PET-OMat-S+D3(BJ) (machine-learned potential) gives orthorhombic Al<sub>5</sub>GaAs<sub>6</sub> (Pmm2) (-3% biaxial strain in the (001) plane) an energy relative to the unstrained cell of 14.43 meV/atom and a mean in-plane stress, positive in tension of -3.515 GPa.
r2SCAN meta-GGA gives tetragonal Ti<sub>2</sub>Y<sub>2</sub>O<sub>5</sub>Se<sub>2</sub> (I4/mmm) (at 4 GPa) a lattice constant a of 3.784 Å, a lattice constant c of 23.39 Å, a density of 5.072 g/cm³ and a mean distance to the nearest neighbour of 2.157 Å.